First-principles data

amorphous InGaZnO4 slab bearing 6.9 OH per square nanometer of surface, band of the torsion of OH bonded to Ga (one mode per cell) at the reacting site before the step O-GaMe2* + H2O → O-GaMe(OH)* + CH4 (earlier: GaMe3 binds at O-H and loses Me as CH4), A_cell = 1.2 nm²; DFT-PBEsol (remark: not checked against measurements; one small patch, and a learned potential made the glass; noisy force constants; rough, from few k-points); in-plane infrared intensity Ix + Iy per cell: 95 km/mol
InP(100)-(2×2), ending in P dimers with one H each, band of the bend of PH bonded to two In and P (the lower in wavenumber of 2 such; 4 modes per cell), 1.4 nm² cell; DFT-PBEsol (remark: not checked against measurements); IR intensity per cell from the dynamic dipole normal to the surface: 0.0 km/mol
amorphous SiO2 slab bearing 4.1 OH per square nanometer of surface, band of the O-H stretch of hydrogen-bonded OH bonded to Si (the higher in wavenumber of 2 such; one mode per cell) at the reacting site after the step (O)2Hf(NEtMe)2* + H2O → (O)2Hf(NEtMe)(OH)* + HNEtMe (earlier: Hf(NEtMe)4 binds at O-H and loses NEtMe as HNEtMe, then the grafted group loses NEtMe as HNEtMe to another O-H), A_cell = 1.5 nm²; DFT-PBEsol (remark: not checked against measurements; one small patch, and a learned potential made the glass; the product may have lower forms; rough, from few k-points); in-plane infrared intensity Ix + Iy per cell: 1900 km/mol
otherwise H-terminated Si(111), band of the rock of BH3 bonded to Si (2 modes per cell) at the reacting site after the step B2H6(g) → BH3* + BH3(g) (at two neighbouring top atoms (bare Si and bare Si)), A_cell = 1.2 nm²; r2SCAN+rVV10 (remark: not checked against measurements; the product may have lower forms); IR intensity per cell from the dynamic dipole normal to the surface: 4.9 km/mol
bare Mo(110), band of the symmetric C-H stretch of CH3 bonded to Al (one mode per cell) at the reacting site after the step AlMe2(OiPr) → AlMe(OiPr)* + Me*, 1.1 nm² cell; rev-vdW-DF2 (remark: not checked against measurements; the product may have lower forms); IR intensity per cell from the dynamic dipole normal to the surface: 7.7 km/mol
clean (0001) surface of ruthenium, band of the umbrella of CH3 bonded to Si (one mode per cell) at the reacting site before the step Cl* + SiMe3* → SiMe3Cl (earlier: SiMe3Cl dissociates at its bond to Cl), A_cell = 1.0 nm²; rev-vdW-DF2 (remark: not checked against measurements); IR intensity per cell from the dynamic dipole normal to the surface: 0.8 km/mol
a-Si3N4 surface (4.3 NH2 nm⁻², 4.3 NH nm⁻²), band of the symmetric C-H stretch of CH3 bonded to N (the higher in wavenumber of 2 such; one mode per cell) at the reacting site after the step N-H* + Hf(NMe2)4 → N-Hf(NMe2)3* + HNMe2, A_cell = 1.2 nm²; rev-vdW-DF2 (remark: not checked against measurements; one small patch, and a learned potential made the glass; the product may have lower forms); IR intensity per cell from the dynamic dipole normal to the surface: 20 km/mol
amorphous HfO2 slab bearing 6.7 OH per square nanometer of surface, band of the bend of OH bonded to two Hf (the highest in wavenumber of 5 such; one mode per cell) at the reacting site after the step O-H* + O-HfCl3* → (O)2HfCl2* + HCl (earlier: HfCl4 binds at O-H and loses Cl as HCl), A_cell = 1.2 nm²; r2SCAN+rVV10 (remark: not checked against measurements; one small patch, and a learned potential made the glass; the product may have lower forms); IR intensity per cell from the dynamic dipole normal to the surface: 52 km/mol
clean (111) surface of iridium, band of the rock of CH3 bonded to C (mixed with the wag of CH2 bonded to C and Zn; the 2nd highest in wavenumber of 3 such; one mode per cell) at the reacting site after the step ZnEt2 → ZnEt* + Et*, A_cell = 1.0 nm²; rev-vdW-DF2 (remark: not checked against measurements; the product may have lower forms); IR intensity per cell from the dynamic dipole normal to the surface: 50 km/mol
hydroxylated α-Al2O3(0001), with 15.3 bridging OH per nm², band of the Al-O stretch of OH bonded to two Al and Hf (mixed with the C-C stretch of CH3 bonded to C; one mode per cell) at the reacting site after the step O-H* + Hf(MeCp)2Me(OMe) → O-Hf(MeCp)2(OMe)* + CH4, 1.4 nm² cell; r2SCAN+rVV10 (remark: not checked against measurements; the product may have lower forms); IR intensity per cell from the dynamic dipole normal to the surface: 0.7 km/mol
otherwise clean Si0.25Ge0.75(001)-2×1, band of the Si-H stretch of SiH bonded to two Ge and Si (2 modes per cell) at the reacting site before the step H* + H* → H2(g) (at the two atoms of one dimer (Si-H and Si-H)), A_cell = 2.5 nm²; rev-vdW-DF2 (remark: not checked against measurements); IR intensity per cell from the dynamic dipole normal to the surface: 32 km/mol
Si0.5Ge0.5(100), with OH on each dimer's Si and H on its Ge, on alternate sides of the row, band of the symmetric Mo-O stretch of O bonded to Mo (one mode per cell) at the reacting site after the step O-H* + MoO2Cl2 → O-MoO2Cl* + HCl, 1.2 nm² cell; r2SCAN+rVV10 (remark: not checked against measurements; one random arrangement of the alloy; the product may have lower forms); IR intensity per cell from the dynamic dipole normal to the surface: 18 km/mol